compound	symmetry	system	method	remark	calculated band gap [eV]	measured
InAlSb2	R3m	(11-20) surface, 9.0 Å film	HSE06@PBE	-	1.35	-
Mg2LaZn2	I4/mmm	(100) surface, 4.3 Å film	DFT-HSE06	-	0.00	-
CaRe2O8	C2/m	-	DD-r2SCANH+SOC	-	7.37	-
Al2SSe2	Imm2, No. 44	-	HISS	-	3.71	-
NiCu(10-10)	P6_3/mmc, No. 194	4.3 Å film	PBEsol+DMFT	-	0.00	-
Zr6SiSb2(10-10)	P-62m, No. 189	6.5 Å film	DFT-r2SCAN	-	0.00	-
LaZn5Ga2(010)	Immm, No. 71	14.1 Å film	DFT-HSE06	-	0.00	-
BaSrZn2O4	Amm2, No. 38	-	MS1	-	2.49	-
orthorhombic CrB(100)	-	4.3 Å film	DFT-HSE06	-	0.00	bulk CrB (orthorhombic, Bf type, Cmcm): band gap 0 eV (metallic, no gap)
Fe2Zr2CSi2	C2/m	(100) surface, 11.9 Å film	DFT-r2SCAN	doubtful	0.00	-
LaAgMoWO8	I-4, No. 82	-	DFT-HSE06	-	4.42	-
KMgSbBr4Cl2	C2	-	OFR2	-	3.11	-
NaF3(11-20)	R-3m, No. 166	5.6 Å film	HLE17	-	2.46	-
Ga3Al2P3Sb2	Cm	-	DFT-HSE06	-	0.32	-
Si(100)	P2_1/m, No. 11	14.2 Å film, hydrogen-capped	DFT-HSE06	-	1.45	bulk Si (cubic, Fd-3m): band gap 1.11 eV
TiV3(001)	P4/nmm, No. 129	12.5 Å film	DFT-HSE06	-	0.00	-